First-principles data

| formula | space group | system | theory | remark | formation energy from the elements [eV per atom] |
|---|---|---|---|---|---|
| Ag3In | P-3m1 | - | vdW-DF | - | 0.06 |
| Ge2BiAsTe5 | P3m1 | P3m1 ordered phase, 10% dissimilar pairs | LAK | doubtful: it includes the strain energy of another functional's geometry | 0.09 |
| NiPdGe | P4/nmm | - | SevenNet-0 (machine-learned potential) | - | -0.48 |
| ZrSi5C3Ge3 | P3m1 | - | DFT (PBEsol) | - | 0.23 |
| TaNb4CN4 | P-6m2 | - | DFT (PBE) | - | -0.99 |
| AlW3 | R-3m | - | DFT (PBEsol) | - | 0.18 |
| AlInO3 | R3c | - | DFT (PBEsol) | doubtful: it includes the strain energy of another functional's geometry | -2.32 |
| Sb7GaAs8 | Pm | - | DFT (r2SCAN) | doubtful: it includes the strain energy of another functional's geometry | 0.02 |